Within DFT-LDA, trigonal C2 Si1 Zr1 in P3m1 is found to have a hole effective mass m_h* harmonically averaged over directions of 0.659 mₑ.
L12 PdFe₃ was studied in r2SCAN+rVV10 (remark: doubtful), where its Fermi-surface average of v_F equals 3.080 10⁵ m/s.
Within PET-OMAD-S (machine-learned potential), orthorhombic Nb1 O6 Pb2 Sc1 in Amm2 (under biaxial strain of +1% in the (100) plane) is found to have a cell volume per atom of 13.9 Å³ per atom.
Within MACE-MPA-0 (machine-learned potential), tetragonal N1 Si1 Ti1 in I4₁md (under biaxial strain of -0.8% in the (001) plane) is found to have an elastic strain energy of 0.934 meV/atom and an average in-plane stress (σ_xx + σ_yy)/2 (tensile > 0) of -1.683 GPa.